First-principles data

Within DFT-HSE06, In2AlMoO6 [R3, #146] is found to have a theoretical band gap of 1.6 eV.

LaZnGa2 [Cmcm, #63] was studied in DFT-r2SCAN, where its interband ε2 (0.5 eV) equals 45, its interband ε2 (0.75 eV) equals 36, its interband ε2 (1 eV) equals 39, its interband ε2 (1.25 eV) equals 32, its interband ε2 (1.5 eV) equals 34 and its interband ε2 (2 eV) equals 29.

Within r2SCAN+U, MgFe4(PO4)4 [P-1, #2] is found to have an electron mass (at 5° from the normal to the ac plane) of 39 m_e.

Within r2SCAN+rVV10, Nb2VTe4Se2 [P3m1, #156] is found to have a sizes of spin moments (with spin-orbit coupling, Nb) of 0.51 μB, a sizes of spin moments (with spin-orbit coupling, V) of 1.38 μB, a sizes of spin moments (with spin-orbit coupling, Se) of 0.15 μB and a net spin moment (with spin-orbit coupling) of 2.75 μB per formula unit.

Within DFT-r2SCAN, Mg2NiCuGe2 [Ibam] is found to have an interband ε2 (3 eV) of 14 and an interband ε2 (5 eV) of 8.5.

La4Rh3Si [Pmm2, #25] was studied in DFT-r2SCAN, where its electrons per atom (filled shells, La 5d) equals 2.1, its band centre from the Fermi level (filled shells, La 5d) equals -2.08 eV, its electrons per atom (filled shells, La 4f) equals 0.2, its band centre from the Fermi level (filled shells, La 4f) equals -1.68 eV, its electrons per atom (filled shells, Rh 4d) equals 8.4 and its band centre from the Fermi level (filled shells, Rh 4d) equals -2.30 eV.

Within DFT-r2SCAN, KAu(N3)4 [C2/c, #15] is found to have a mean Bader charge (K) of 0.91 e, a mean Bader charge (Au) of 0.98 e and a mean Bader charge (N) of -0.16 e.

Fe4Co [C2/m, #12] was studied in DFT-r2SCAN, where its colour CIELAB (L*) equals 78, its colour CIELAB (a*) equals 2, its colour CIELAB (b*) equals 3 and its colour CIELAB (C*) equals 3.